First-principles data

adsorbate-free TiN(100) paired with non-crystalline SiO₂ bearing 4.1 OH per square nanometre, initial uptake of MoCl5 after the inhibitor butanal (100 Pa; a full layer wherever it stays), precursor gas at 10 Pa by transition-state theory on r2SCAN+rVV10 (no better than guessing on published processes) (remark: this method missed its lab check on sticking probabilities; first steps on ideal surfaces, not a film's selectivity; one patch of a glass that a learned potential made; the limits are for a further step that takes 1 s or no time; the slab has a lower form; this approach missed its lab check on selectivity; uptake on SiO2 may be too low; uptake on TiN(100) is rough) -> lower limit of lg(r_TiN(100)/r_SiO₂) at 250 °C -6.1, lower limit of lg(r_TiN(100)/r_SiO₂) at 400 °C -4.8, lower limit of lg(r_TiN(100)/r_SiO₂) at 550 °C -4.0, log10(r_TiN(100)/r_SiO₂) upper bound (250 °C) 1.0, log10(r_TiN(100)/r_SiO₂) upper bound (400 °C) 1.7, log10(r_TiN(100)/r_SiO₂) upper bound (550 °C) 1.6